First-principles data

rev-vdW-DF2 predicts that CH3CCH on the (0001) surface of ruthenium has a shortest C–Ru bond length between adsorbate and surface of 2.13 Å, a carbon–hydrogen bond length in the adsorbate of 1.10 Å and a longest intra-adsorbate C-C bond length of 1.51 Å.